First-principles data

At the MACE-MPA-0 (machine-learned potential) level, PbSnAlLiO6 (space group R3, #146) shows a bulk elastic modulus of 104 GPa.
At the DFT (r2SCAN) level, Zr3Pd2NiAl3 (space group P-62m) (-1% uniaxial strain along [11-20]) shows a mean lateral strain ε_lat of 0.407 %.
According to DFT (r2SCAN), ZnCd5S3Se3 (space group P3m1, #156) ((10-10) plane strained biaxially by -2.25%, remaining dimensions unchanged) has a harmonic average of the effective mass of holes over crystal directions of 0.349 m0, a strain energy of 12.26 meV per atom and a mean in-plane normal stress in the tension-positive convention of -3.197 GPa.
At the mBEEF level, Ni3Pd3Fe2 (space group Pmmm, #47) shows a DOS within ~0.2 eV of E_F of 0.572 states/eV per atom, a spin polarization around the Fermi energy of -52.91 % and a largest on-site spin moment of 3.347 μ_B.